SnSi<sub>2</sub>C<sub>3</sub> (I-4m2, tetragonal) by revPBE => theoretical direct gap E<sub>g</sub>,dir 1.746 eV
Sc<sub>3</sub>Ga<sub>2</sub>AlN<sub>6</sub> (Cm, monoclinic), external pressure of 16 GPa by PBEsol => theoretical direct gap E<sub>g</sub>,dir 2.079 eV
VCr<sub>3</sub>N<sub>4</sub> (Pmmm, orthorhombic) by PBE+rVV10L (remark: not the ground state; doubtful) => total magnetic moment per atom 0.85 μ_B/atom
TlCu<sub>2</sub>Br<sub>3</sub> (Cmcm, orthorhombic) by MACE-MPA-0 (machine-learned potential) => lowest zone-center optical phonon frequency (negative if imaginary) -42.96 cm^-1
NaSb<sub>2</sub>NbO<sub>6</sub> (P4mm, tetragonal), external pressure of 2 GPa by HSE06@PBE => theoretical direct gap E<sub>g</sub>,dir 2.279 eV
Ce<sub>2</sub>S<sub>2</sub>Te (P-3m1, trigonal) by SevenNet-0 (machine-learned potential) => single-crystal elastic constant C44 27.12 GPa, VRH Poisson's ratio 0.324, polycrystalline longitudinal elastic wave velocity v<sub>l</sub> 3.723 km/s, polycrystalline shear wave velocity 1.898 km/s, Debye temperature Θ<sub>D</sub> from the average sound velocity 206.3 K
ordered PbZr<sub>0.5</sub>Hf<sub>0.5</sub>O<sub>3</sub> (P4mm, tetragonal) by SevenNet-0 (machine-learned potential) => formation energy per atom -2.53 eV atom⁻¹
ordered CaSe<sub>0.5</sub>Te<sub>0.5</sub> (P-6m2, hexagonal), at the lattice parameters of Mn<sub>2</sub>SeTe by PBEsol => theoretical bandgap energy 0.36 eV
CsPbI2Br (P4/mmm) by GW (G₀W₀@PBE) => theoretical direct gap E<sub>g</sub>,dir 1.983 eV
ordered Mg<sub>0.5</sub>Zn<sub>0.5</sub>Se<sub>0.25</sub>Te<sub>0.75</sub> (Pmm2, orthorhombic), [001], [010] shear strain component = +1.8% by PET-MAD-S 1.6 (machine-learned potential) (remark: without LO-TO splitting) => ω<sub>max</sub>(Γ) 287 cm^-1
Ba2GaTaO6 (P4/mmm) by MACE-MPA-0 (machine-learned potential) => Hill-averaged shear modulus G<sub>H</sub> 85.42 GPa, polycrystalline Young's modulus (Hill) 213.1 GPa, single-crystal elastic constant C11 274.7 GPa, single-crystal elastic constant C12 92.59 GPa, single-crystal elastic constant C13 93.38 GPa, single-crystal elastic constant C33 181.7 GPa
ordered CaCl<sub>1.5</sub>Br<sub>0.5</sub> (P3m1, trigonal) by GW (G₀W₀@PBE) (remark: doubtful: differences from other cells or methods may come from unequal k-meshes, smearings or other settings) => theoretical direct gap E<sub>g</sub>,dir 7.759 eV
zeta′-Ag<sub>2</sub>Ga by WC (remark: doubtful) => D(E) averaged from about 0.2 eV below to about 0.2 eV above E<sub>F</sub> 0.293 states/eV per atom
ScInO<sub>3</sub> (R32, rhombohedral) by PBEsol => cell volume per atom 12.1 Å³/atom
WMo3S8 (Pmm2) by PET-OMat-S+D3(BJ) (machine-learned potential) => Hill-averaged shear modulus G<sub>H</sub> 36.71 GPa, polycrystalline Young's modulus (Hill) 91.29 GPa, VRH Poisson's ratio 0.243
LaMn<sub>4</sub>Ga<sub>8</sub> (I4/mmm, tetragonal) by PW91 => total magnetic moment per atom 0.69 μ_B/atom